DFT results

A neutral S vacancy in Nb4B2SnS [P-6m2] (32-atom cell) was studied in HSE06, where its density of states within about 0.4 eV of the Fermi level equals 0.357 states/eV per atom.
Within TASK, a slab cut parallel to the (010) plane of ordered Ga₀.₅Al₀.₅N (approximately 8 Å thick) is found to have an ionization energy of 4.5 eV.
Within r2SCAN, a neutral Ga vacancy (site 3 of 3) in Ga3Al5P5As3 [Cm] (32-atom cell) is found to have a mean outward shift of the defect site's first shell of neighbours of -0.110 Å and a largest shift of a host atom of 0.230 Å.
Within r²SCAN-L, Li substituting for Ag (site 3 of 5) in PdAg5Sn2 [P3m1] (20% Li) is found to have a density of states within about 0.4 eV of the Fermi level of 0.331 states/eV per atom.
F₆Rb₂Si(110) surface [Fm-3m] (5.9 Å thick) was studied in r2SCAN, where its surface energy equals 0.2 J/m2.
Within r²SCAN+SOC, neutral sulfur on the tungsten site in a sheet of ordered W₀.₅Mo₀.₅S₁.₅Se₀.₅ (36-atom host supercell) (remark: doubtful) is found to have an electron affinity of 5.0 eV.
The (110) surface of BaSrMgIn [F-43m] (8.8 Å film) was studied in r2SCAN (remark: doubtful), where its density of states within about 0.2 eV of the Fermi level equals 0.879 states/eV per atom.
Neutral niobium on the platinum site in Nb₄Pt [Fmmm] (35-atom host supercell) was studied in HSE06, where its density of states within about 0.4 eV of the Fermi level equals 0.822 states/eV per atom.
Within r2SCAN, neutral gallium on the zinc site in Ga₂GeO₆Zn [P-3m1] (relative to the pure elements, supercell of 40 atoms) is found to have a defect formation energy of -0.9 eV.
Within revTPSS, molybdenum on the aluminum site in Heusler AlNbRu₂ (site fraction 1/8) (remark: doubtful: it includes the strain energy of another functional's geometry) is found to have a substitution energy of 2.9 eV.
Within HSE06+D3, a sheet of Sb2STe2 [P2/m] (1 layer) is found to have a mean distance to the nearest neighbour of 2.792 Å, a height between the outermost atoms of 7.606 Å, a lattice constant a of 4.121 Å and a lattice constant b of 7.104 Å.
Within HSE06, a neutral titanium vacancy in TiW₃ [Fm-3m] (32-atom host supercell) is found to have a density of states within about 0.4 eV of the Fermi level of 0.616 states/eV per atom.